Simulation summary

tantalum selenide Ta2Se3 in P21/m, monoclinic by hybrid DFT (HSE06) => density of states within about 0.2 eV of the Fermi level 0.297 states/eV per atom
zirconium titanium carbide ZrTi2C in Cmmm, orthorhombic by DFT (PBEsol) => density of states within about 0.2 eV of the Fermi level 0.903 states/eV per atom, mean Fermi velocity 2.702 10⁵ m/s
zirconium cobalt nitride Zr8Co2N in C2/m, monoclinic by SevenNet-0 (machine-learned potential) => bulk modulus 107 GPa
ε-triiron nitride, spins up-up-down-down by AM05 => net magnetic moment 0.00 μB/atom; vs experimental value: Fe3N (P6322): saturation moment per atom 1.51 μB (average per Fe atom)
Ba4Zr3TiO12 in P4/mmm, at 4 GPa by HSE03 => theoretical band gap 3.00 eV
titanium disulfide (TiS2), nanosheet by r2SCAN+SOC => ionization energy 6.07 eV
AuIF6 in Immm, orthorhombic by DFT (PBEsol) => volume 21.1 Å³/atom
Sc5NbRu8In2 in P2/m by hybrid DFT (HSE06) => formation energy -0.62 eV/atom
H4Hg2N2BrCl in Pmm2, +2.4% biaxial strain in the (001) plane by LAK => mean electron effective mass 0.48 m_e
CaV2O6 in P-31m by DFT (PBEsol) => hole mass (harmonic mean over directions) 1.420 m_e
BaAgCuSe2 in Cmme by hybrid DFT (HSE06) => lattice constant a 6.038 Å, lattice constant b 14.19 Å, lattice constant c 5.760 Å, density 6.281 g/cm³, mean distance to the nearest neighbour 2.604 Å
FePt3Ni2 in P1, P1 order by hybrid DFT (HSE06) (remark: doubtful: it includes the strain energy of another functional's geometry) => energy relative to the C2/m order -17.07 meV/atom
Y4PSe2S in P2/m, monoclinic by TPSS => formation energy -1.99 eV/atom
SrLu2HfO6 in R-3, +1% biaxial strain in the (0001) plane by DFT (PBEsol) => theoretical smallest direct gap 3.861 eV
C22H24Se4 in P-1, triclinic, on the lattice of C22H24S4 by rVV10 => hole mass (harmonic mean over directions) 1.800 m_e
Ni5AgCu4Sb2 in Cm by hybrid DFT (HSE06) => theoretical band gap 0.00 eV
hafnium ruthenium palladium phosphide Hf2RuPdP2 in Ama2, orthorhombic by DFT (r2SCAN) => volume 17.6 Å³/atom
CrFe5Al2 in I4/mmm, +1.2% uniaxial strain along [001] by DFT (LDA) => density of states within about 0.2 eV of the Fermi level 0.989 states/eV per atom, spin polarisation near the Fermi level 28.10 %, largest spin moment on one atom 1.984 μB, magnetocrystalline anisotropy (positive for an easy axis) -0.007 meV/atom, magnetocrystalline anisotropy per volume (positive for an easy axis) -0.109 MJ/m³, orbital moment of the most magnetic element 0.018 μB
Ni5AuAgIn5 intermetallic in Cm, monoclinic by DFT (LDA) (remark: doubtful: it includes the strain energy of another functional's geometry) => formation energy -0.07 eV/atom
CoNi2 intermetallic in P-3m1, trigonal by DFT (PBEsol) => lattice constant a 2.447 Å, lattice constant c 6.008 Å, density 9.400 g/cm³, mean distance to the nearest neighbour 2.440 Å
calcium magnesium molybdenum nitride CaMgMo2N6 in P1, triclinic, +1% biaxial strain in the (010) plane by DFT (r2SCAN) => volume 14.2 Å³/atom
scandium cobalt chromium oxide Sc2CoCrO6 in R-3, rhombohedral by DFT (PBEsol) => elastic constant C44 85.75 GPa, largest spin moment on one atom 2.176 μB, Poisson's ratio (Hill average) 0.287, longitudinal speed of sound in a polycrystal 7.620 km/s, transverse speed of sound in a polycrystal 4.167 km/s, elastic Debye temperature 643.7 K
rubidium ytterbium selenide RbYbSe2 in R-3m, rhombohedral, -0.5% biaxial strain in the (0001) plane by DFT (r2SCAN) (remark: doubtful: two programs disagree under PBEsol) => volume 29.4 Å³/atom
Nb2Mn3Mo intermetallic in R-3m, rhombohedral by SevenNet-0 (machine-learned potential) => formation energy -0.15 eV/atom
hafnium nitride Hf4N3 in C2/m, monoclinic, -3% biaxial strain in the (001) plane, other dimensions held by hybrid DFT (HSE06) => theoretical band gap 0.00 eV
Na2Ba2UO2S4 in P-1, +4.5% biaxial strain in the (001) plane by DFT (PBEsol) => energy relative to the unstrained cell 17.71 meV/atom, mean in-plane stress, positive in tension 2.591 GPa
NbTiHfCo6Si6 in Fmm2, orthorhombic by TM (remark: doubtful: it includes the strain energy of another functional's geometry) => formation energy -0.74 eV/atom
iron manganese germanide Fe5Mn6Ge in Immm, orthorhombic by PET-OMat-S (machine-learned potential) => bulk modulus 114 GPa
cinnabar (mercury sulfide), at 0.5 GPa by TPSS => mean electron effective mass 0.69 m_e; vs experimental value: HgS (sphalerite, F-43m) at ambient pressure: electron mass 0.045 m_e
Pb4SSe2Te in C2/m, +0.75% biaxial strain in the (001) plane by DFT (PBEsol) (remark: doubtful) => hole mass (harmonic mean over directions) 0.114 m_e
HfMnRhFe intermetallic in F-43m, cubic by PET-OMat-S (machine-learned potential) => lowest optical phonon at the zone centre (negative if imaginary) 166.4 cm⁻¹
strontium zinc fluoride Sr2ZnF6 in I4/mmm, tetragonal by DFT (LDA) => mean electron effective mass 0.53 m_e